First-principles data

r2SCAN predicts that a titanium interstitial defect in CuAu-ordered AlGaAs₂ (ordered phase of the alloy) has a r_min(Ti–Ga), charge state q = +2 of 2.64 Å and a r_min(Ti–Ga), charge state q = +1 of 2.59 Å.

r²SCAN ΔSCF predicts that the germanium–vacancy complex (Ge_{Al}–V_{N}) in 2H-aluminum nitride (charge 0, atom: Al with 3 N at 1.89 to 1.91 Å, 1.8 Å from the defect) (remark: such values missed their lab check, which had only other elements) has a binding-energy shift of the Al 2p photoemission peak from its position in the defect-free material of -0.18 eV, an Al 2p initial-state CLS vs. defect-free bulk of 0.41 eV and a core-hole screening component of the aluminum 2p XPS chemical shift vs. the defect-free crystal of -0.59 eV.

r2SCAN predicts that an O atom (bonded to 2 In and 2 Ga at 1.83 to 2.17 Å) in amorphous InGaO_x (In/Ga = 1/1) (no defects, quench #2) (remark: such values missed their lab check; a learned potential made the glass) has a ¹⁷O C_Q of 2.30 MHz and a quadrupolar asymmetry parameter ηQ of 0.89.

RPBE//rev-vdW-DF2 gives the bond scission of adsorbed Al(CH₃)₂I that gives Al(CH₃)₂* and I* on molybdenum (110) (remark: the path may rise further; only an estimate, as no saddle converged; a reactant or product has no intact minimum) an ETS − E(gas-phase reactant) of 0.13 eV.

r2SCAN gives a suspended (110)-oriented film, 1.81 nm in thickness, of molybdenum disilicide (MoSi₂) (I4/mmm, no. 139) (8-atomic-layer slab, ordered N adsorption on the top side at a coverage of 5.6 × 10¹⁴ atoms/cm²) (remark: this method missed its lab check on elements' work functions) an average work function of the top and bottom surfaces of 4.51 eV.

scalar-relativistic CCSD(T) gives an isolated pair of neutral B and Se atoms (lowest electronic state found, relative to the separate atoms) (remark: not checked against measurements) an interatomic potential at 1.4 Å of -1.193 eV and an interatomic potential at 1.5 Å of -3.266 eV.

r2SCAN predicts that chlorine diffusing interstitially in iridium (Ir) (Fm3̄m, no. 225) (rate-limiting transition state for 3D diffusion, Cl adjacent to 7 Ir) has a nearest Cl–Ir separation of 2.06 Å, a distance between the Cl atom and the closest Ir site of the perfect lattice of 1.60 Å and a chlorine hopping distance of 1.67 Å.

RPBE on r²SCAN+rVV10 geometries gives one Li atom on free-standing single-layer trigonal-prismatic (1H) MoS₂ with one top-face S vacancy, at 4% biaxial tensile strain (remark: the same calculation in r2SCAN+rVV10 missed its lab check) a binding strength at the deepest site, measured from the isolated atom (positive if bound) of 2.45 eV, a ΔETS for atom permeation, referenced to the gas-phase atom of 1.21 eV, an energy change from an adatom on the pristine sheet to the most stable site of -0.45 eV and an energy of the penetration transition state referenced to the adatom on the pristine sheet of 3.22 eV.

r2SCAN predicts that an O atom (bonded to 2 Ga and 1 Zn; 3.21 Å from the defect) at an O vacancy (charge 0; the missing O was bonded to 1 In and 2 Ga; nearest metals Ga at 1.5 Å, In at 1.7 Å, Ga at 2.5 Å, Zn at 3.3 Å and In at 3.4 Å) in amorphous InGaZnO4 of low density (5.53 g/cm³) (remark: such values missed their lab check; a learned potential made the glass) has a ¹⁷O C_Q of 6.03 MHz and a quadrupolar asymmetry parameter ηQ of 0.20.

PBE0-D3(BJ)//ωB97X-D3(BJ) gives the gas-phase dissociative electron attachment e⁻ + B(CH2Ph)Cl2 → B(CH2Ph)Cl⁻ + Cl (remark: not checked against measurements) a thermochemical reaction threshold ΔE(0 K) of 4.49 eV.

HSE06 on r²SCAN geometries predicts that an O atom (bonded to 1 Ga and 3 Zn; to 1 Ga and 2 Zn without the defect; 3.61 Å from the defect) at an O vacancy (charge +2; the missing O was bonded to 1 Ga and 3 Zn; nearest metals Zn at 2.3 Å, Zn at 2.4 Å, Ga at 2.7 Å, Zn at 2.7 Å and Zn at 3.2 Å) in amorphous Ga-Zn oxide (Ga:Zn = 1:5) (remark: such values missed their lab check; a learned potential made the glass; the sign means little, as η is near 1) has a ¹⁷O C_Q of -3.47 MHz.

optB88-vdW//rev-vdW-DF2 predicts that the bond scission of adsorbed BI₃ that gives BI₂* and I* on copper (111) (remark: not checked against measurements) has a ΔE_rxn (species adsorbed separately) of -0.43 eV.

CCSD(T)//PBE0-D3(BJ) gives the gas-phase reaction CoCp(CO)2 + HF → CoF(CO)2 + CpH (remark: not checked against measurements; a ground state's spin is unsure; a large T1 diagnostic) a heat of reaction at 298 K (ΔH, negative if exothermic) of 183.5 kJ mol⁻¹.

r²SCAN with HSE06 band edges predicts that Si on O's site in monoclinic HfO2 (P21/c) (on the 4e site with 3 Hf + 1 O neighbours at a mean 2.19 Å) (remark: a further charge may be stable) has a maximum stable charge state of 6 e.

ωB97M-V/SMD//B3LYP-D4 gives the fourth intermediate in the aqueous cleavage of the Si-O bond of Si(OH)F2-OSiH3 (a cluster model of SiO2) by HF2⁻ with NH4⁺ (3 further explicit waters, etchant at 1 mol/L, its parts already together, associative path; at this point: adduct) a WBI of the Si–O bond to the leaving group of 0.36, an IAO-derived charge of the silicon center of 1.97 e and a leaving O atom charge (IAO) of -0.85 e.

harmonic transition-state theory on r²SCAN+rVV10//rev-vdW-DF2 gives the elementary step Ti(HBr)NBr* → TiNBr* + HBr* on TiN(100) with mixed N/Ti termination (remark: the same calculation in rev-vdW-DF2 missed its lab check on barriers; freeing the products takes more than this barrier; the barrier may be far too high, as the path may not begin at the reactant's lowest pose; only an estimate, as no saddle converged; a reactant or product has no intact minimum) a log10 of the rate constant of the forward reaction in s⁻¹ at 200 °C of 11.4, a log10 of the rate constant of the forward reaction in s⁻¹ at 300 °C of 11.6 and a log10 of the rate constant of the forward reaction in s⁻¹ at 400 °C of 11.7.

scalar-relativistic PBE0 predicts that the He + F system (two neutral atoms in free space) (energies in the center-of-mass system, classical scattering by the repulsive branch of the lowest state identified) (remark: not checked against measurements) has a σm at 100 eV of 0.593 Å², a σm at 300 eV of 0.272 Å², a σm at 1000 eV of 0.0911 Å² and a σm at 3000 eV of 0.0245 Å².

DD-r²SCAN gives a missing zirconium atom in monoclinic zirconium dioxide (P2₁/c, no. 14) (M_tot = 0 μ_B at q = -2, M_tot = 1 μ_B at q = -3, metastable state at q = -3) (remark: one charge is never the lowest (negative U); one vibration describes it poorly; such values missed their lab check) an effective mode energy in charge state -2, one-dimensional -2/-3 configuration coordinate of 76 meV and an effective mode energy in charge state -3, one-dimensional -2/-3 configuration coordinate of 36 meV.

r²SCAN + transition-state theory with a kT/h prefactor predicts that a normal In-O bond near the amorphous SiO₂/amorphous InGaZnO₄ interface (model 2) (0.2 Å into the amorphous SiO2 from interface 2, total charge 0, reaction: In-O + H2 → In-H + H-O) (remark: one path at one site in one model; may include a change elsewhere in the stack; not checked against measurements) has a log10 of the ZPE-corrected forward rate constant in s⁻¹ at 125 °C of -4.5 and a log10 of the ZPE-corrected forward rate constant in s⁻¹ at 400 °C of 2.8.

r2SCAN gives Nb at the Mo(110)/TiN(111) coincidence interface with N-terminated TiN (0.98 nm² of interface per solute atom, surface cell ratio 14:13, relative rotation 0.8°, residual TiN strain 0.2% / -2.7%) (remark: this method missed its lab check; an idealized interface, with no sites tried inside the TiN; the fracture surfaces are metastable) a change in ideal work of separation per segregant atom, Rice-Wang thermodynamic model, segregant on the TiN fracture surface (negative if embrittling) of -1.52 eV and a segregation-induced change in W_sep per unit area (solute staying on the TiN fracture surface) of -0.25 J m-2.

LAK on r²SCAN geometries predicts that an O atom (neighbours Ga at 1.84 Å (which has 4 O), Ga at 1.88 Å (3 O), Zn at 2.00 Å (4 O); 2.92 Å from the defect) at an O vacancy (charge +1; the missing O was bonded to 2 Ga and 2 Zn; nearest metals Zn at 1.6 Å, Ga at 1.8 Å, Ga at 2.3 Å, Zn at 2.4 Å and Ga at 3.4 Å) in amorphous In-Ga-Zn oxide (In:Ga:Zn = 1:3:2) (remark: a learned potential made the glass; this form is never the stable one in HSE06) has a s-orbital spin population in the atom's PAW sphere of 0.007 electrons and a p component of the local spin magnetization in the PAW sphere of 0.056 electrons.

RPBE//rev-vdW-DF2 gives SiCH₃* + H* → CH₄* + Si* on Ni(111) (remark: not checked against measurements) a ΔE_rxn (species adsorbed separately) of 0.59 eV.

optB88-vdW//rev-vdW-DF2 predicts that Al(CH₃)I₂(a) → Al(CH₃)I(a) + I(a) on Al₃Sc(111)-Al/Sc (remark: this method puts whole depositions too far uphill) has a ΔE_rxn (species adsorbed separately) of -0.14 eV.

HISS gives interstitial H in a non-crystalline In-Ga-Zn mixed oxide (In:Ga:Zn = 1:3:6 by moles of metal) (remark: a learned potential made the glass; not checked against measurements; leaves out levels buried in the valence band; some of its traps are shallow in r2SCAN, and may ionise in a larger cell) a standard deviation over sites of the filled Kohn-Sham defect level (charge -1, as a hydroxyl beside two trapped electrons) of 0.57 eV.